{"compound": "intermetallic MgAu6", "space_group": "P4/mmm, tetragonal", "system": "In_Au (8-fold site), substituted fraction x = 1/24", "method": "r2SCAN+SOC", "remark": "doubtful: it includes the strain energy of another functional's geometry", "substitution energy [eV]": -0.71}
{"compound": "intermetallic LaAg3Al2", "space_group": "P6/mmm, hexagonal", "system": "In_Al, substituted fraction x = 1/12", "method": "BLYP", "remark": "doubtful: it includes the strain energy of another functional's geometry", "substitution energy [eV]": 0.58}
{"compound": "kusachiite (Bi2CuO4)", "system": "Se_O, substituted fraction x = 1/16", "method": "HSE06", "remark": "not the ground state; doubtful: it includes the strain energy of another functional's geometry", "substitution energy [eV]": 2.80}
{"compound": "intermetallic CaCo2In9", "space_group": "P6/mmm, hexagonal", "system": "Rh_Co, substituted fraction x = 1/6", "method": "r2SCAN+rVV10", "substitution energy [eV]": -1.46}